Computed values

Crystal, System, Theory, Remark, Intensity-weighted ⟨ν̃_harm⟩ [1/cm]
α-cristobalite SiO2(101) with 4.9 single silanols per nm², "band of the rock of CH3 bonded to N (the highest in wavenumber of 3 such; 3 modes per cell) at the reacting site after the step Zr-O-H* + Hf(NMe2)4 → Zr-O-Hf(NMe2)3* + HNMe2 (earlier: ZrCl4 binds at O-H and loses Cl as HCl, then H2O replaces the grafted group's Cl with OH, releasing HCl (three times)), 1.6 nm² cell", rev-vdW-DF2, such values missed their lab check in r2SCAN+rVV10; the product may have lower forms, 1242